Q: What does DFT-r2SCAN give for a near-interface oxygen vacancy in the a-Al<sub>2</sub>O<sub>3</sub>/ZnO(11-20) stack (within ZnO, 0.5 Å from interface no. 1) (remark: one site in one model; a metastable level in HSE06; the same calculation in HSE06 missed its lab check)?
A: The (+1/0) charge transition level above the VBM of ZnO is 0.94 eV.